Computed values

Formula; System; Functional; Remark; Result
HfO2, tetragonal, S.G. P42/nmc, 6.25% of cation sites occupied by Ti; clamped to the polar phase's (111) plane at +1% biaxial strain, in its own lowest orientation, one quasi-random Hf30Ti2O64 cell; r2SCAN+rVV10; the tetragonal cell is distorted, and is tetragonal only on average; "mean BEC of Ti 5.19 e; mean BEC of Hf 5.26 e; mean BEC of O -2.63 e"
monoclinic (P21/c) ZrO2 with Ti on 6.25% of the cation sites; clamped to the polar phase's (001) plane at +1% biaxial strain, in its own lowest orientation, one quasi-random Zr30Ti2O64 cell; r2SCAN+rVV10; -; "mean BEC of Ti 5.13 e; mean BEC of Zr 5.31 e; mean BEC of O -2.65 e"
Ti-substituted Hf0.5Zr0.5O2 (monoclinic, P21/c) with a Ti cation fraction of 6.25%; clamped to the polar phase's (001) plane at +3% biaxial strain, in its own lowest orientation, one quasi-random Hf15Zr15Ti2O64 cell; r2SCAN+rVV10; -; "mean BEC of Ti 5.10 e; mean BEC of Hf 5.19 e; mean BEC of Zr 5.27 e; mean BEC of O -2.61 e"
Hf0.5Zr0.5O2, tetragonal, S.G. P42/nmc, 12.5% of cation sites occupied by Ti; clamped to the polar phase's (001) plane at 0% biaxial strain, in its own lowest orientation, one quasi-random Hf14Zr14Ti4O64 cell; r2SCAN+rVV10; the tetragonal cell is distorted, and is tetragonal only on average; "mean BEC of Ti 5.24 e; mean BEC of Hf 5.33 e; mean BEC of Zr 5.39 e; mean BEC of O -2.67 e"
Ti-substituted HfO2 (monoclinic, P21/c) with a Ti cation fraction of 12.5%; clamped to the polar phase's (001) plane at +2% biaxial strain, in its own lowest orientation, one quasi-random Hf28Ti4O64 cell; r2SCAN+rVV10; -; "mean BEC of Ti 5.12 e; mean BEC of Hf 5.19 e; mean BEC of O -2.59 e"